* Cd3Sr5Sb3F7 in P4/nmm: HSE06 with spin-orbit coupling where it matters, averaged at 300 K, over all directions mean hole mass in HSE06 0.37 mₑ